PBEsol run on ordered HfCuSn0.5Si0.5As0.75P0.25 (Fmm2, no. 42) finished: energy of mixing from Hf2Cu2SnSiAs2 and Hf2Cu2SnSiP2 in the P-4m2 structure = 2.711 meV/atom
HSE06 run on ordered HfCuSn0.5Si0.5As0.5P0.5 (I212121, no. 24) (remark: doubtful: it includes the strain energy of another functional's geometry) finished: energy of mixing from Hf2Cu2SnSiAs2 and Hf2Cu2SnSiP2 in the P-4m2 structure = 5.106 meV/atom